Simulation summary

Task: estimate the r2SCAN meta-GGA result for Ca$_{2}$MgAsP (Cmc2$_{1}$, No. 36).
Answer: electron effective mass m$_{e}$* along the a direction 0.18 m₀, electron effective mass along the c axis 0.93 m₀ and electron effective mass along b 1.0 m₀

Q: What does r2SCAN+rVV10 give for Hg$_{3}$GeO$_{4}$ (P1, No. 1)?
A: The electron effective mass at 15° from [11$\bar{1}$] is 0.43 m₀, the electron effective mass at 9° from [1$\bar{1}$1] is 0.72 m₀ and the electron effective mass at 5° from [011] is 0.89 m₀.